Computed values

rev-vdW-DF2 gives PbFCl-type barium hydride chloride a formation energy of -1.76 eV atom⁻¹.

r2SCAN meta-GGA gives AlB2-type tungsten diboride (P6/mmm, no. 191) a formation energy of -0.05 eV atom⁻¹.

Measurements on SbBr3 (orthorhombic) find a formation enthalpy of -259.4 kJ/mol (298 K). r²SCAN+D3 gives SbBr$_3$ (antimony tribromide) (R3c, no. 161) a formation energy of -0.64 eV atom⁻¹.

r2SCAN meta-GGA predicts that half-Heusler titanium nickel tin (F$\bar{4}$3m, no. 216) has a formation energy of -0.58 eV atom⁻¹.

r2SCAN meta-GGA predicts that Y2IO6Cl (P21212) has a formation energy of -2.13 eV atom⁻¹.

r2SCAN meta-GGA gives K2PtC2 (P-3m1) a formation energy of -0.18 eV atom⁻¹.

r2SCAN meta-GGA predicts that Sr2Hg3Pb (P3m1) has a formation energy of -0.56 eV atom⁻¹.

r2SCAN meta-GGA gives Cu2SbAsS4 (P21/m) a formation energy of -0.27 eV atom⁻¹.

r²SCAN+rVV10 predicts that O3-NaScO$_2$ has a formation energy of -3.16 eV atom⁻¹.

r2SCAN meta-GGA predicts that Na$_2$Pd(CN)$_4$ (P$\bar{1}$, no. 2) has a formation energy of -0.13 eV atom⁻¹.

r²SCAN+U gives Gd2CuCoO6 (R-3) a formation energy of -2.38 eV atom⁻¹.

When CsF (Fm-3m) is measured, the formation enthalpy is -131.5 kcal/mol (298 K). r2SCAN meta-GGA predicts that rock salt cesium fluoride (Fm$\bar{3}$m, no. 225) has a formation energy of -2.86 eV atom⁻¹.

HSE06 hybrid DFT predicts that Ba$_2$ZnTeO$_6$ (Fm$\bar{3}$m, no. 225) has a formation energy of -2.03 eV atom⁻¹.

r2SCAN meta-GGA predicts that LiPbBiF$_8$ (I$\bar{4}$, no. 82) has a formation energy of -2.48 eV atom⁻¹.

HSE06 hybrid DFT predicts that Na4Ag2Se3 (Immm) has a formation energy of -0.85 eV atom⁻¹.

r²SCAN+rVV10 predicts that Sr$_3$PbO$_4$ (Pm$\bar{3}$m, no. 221) has a formation energy of -2.58 eV atom⁻¹.

r2SCAN meta-GGA predicts that CaBi (Fm$\bar{3}$m, no. 225) has a formation energy of -0.67 eV atom⁻¹.

r²SCAN+rVV10 gives K2ZnSnSe4 (I-4) a formation energy of -0.98 eV atom⁻¹.

r2SCAN meta-GGA predicts that TaNiP2 (Pnma) has a formation energy of -0.47 eV atom⁻¹.

Measurements on PtAl (P213) find a formation enthalpy of -47.95 kcal/mol, or -1.04 eV/atom (298 K). r2SCAN meta-GGA predicts that B2 PtAl (Pm$\bar{3}$m, no. 221) has a formation energy of -0.98 eV atom⁻¹.

r2SCAN meta-GGA gives Ag5PS4Cl2 (Amm2) a formation energy of -0.40 eV atom⁻¹.

r²SCAN+rVV10 gives Zn2Si2O3(BO3)2 (P-4) a formation energy of -2.46 eV atom⁻¹.

r2SCAN meta-GGA predicts that LuPt2Si2 (I4/mmm) has a formation energy of -1.02 eV atom⁻¹.

r2SCAN meta-GGA predicts that Zr$_3$Ta$_2$Al$_3$B (P6$_3$/mcm, no. 193) has a formation energy of -0.49 eV atom⁻¹.